r²SCAN+rVV10 gives the reaction Si-O + HF → Si-F + H-O of one molecule with one Si-O bond in a-SiO2 (product state for one 1.63 Å Si–O bond chosen for a low-energy transition state, attacked Si bonded to 4 O, leaving O bonded to 2 Si with a bond angle of 125°) (remark: a learned potential made the glass) a leaving-group distance d(Si–O_lg) at the attacked Si of 3.57 angstrom, a d(Si–F) between the attacked atom and the F from the molecule of 1.59 angstrom, a F–H distance (F from the molecule, H the transferred atom) of 1.81 angstrom and a distance between the leaving O and the transferred H of 0.96 angstrom.
r²SCAN+rVV10 gives the reaction Si-O + HF → Si-F + H-O of one molecule with one Si-O bond in amorphous carbon-doped silicon oxide (SiCOH) with a methyl/Si molar ratio of unity (represented by Si22C22O33H66) (at one 1.63 Å bond picked for a low product, with the attacked Si bonded to 3 O and 1 C, and the leaving O to 2 Si at an angle of 135° to the bond, in the product) (remark: the glass is a bond-switching model) a leaving-group distance d(Si–O_lg) at the attacked Si of 3.72 angstrom, a d(Si–F) between the attacked atom and the F from the molecule of 1.60 angstrom, a F–H distance (F from the molecule, H the transferred atom) of 3.08 angstrom and a distance between the leaving O and the transferred H of 0.97 angstrom.